Calculated properties

When LaNiON [Pmmm] is calculated with LDA (remark: doubtful: it includes the strain energy of another functional's geometry), the energy of mixing ΔE_mix (reference states: LaNiO2 and LaNiN2, both in space group P4/mmm) is -43.40 meV atom⁻¹. We ran r²SCAN on La2Ni2ON3 [Fmmm, orthorhombic] (remark: doubtful: the cell and its end members may not have kept one structure) and found that its energy of mixing ΔE_mix (reference states: LaNiO2 and LaNiN2, both in space group P4/mmm) is -28.92 meV atom⁻¹.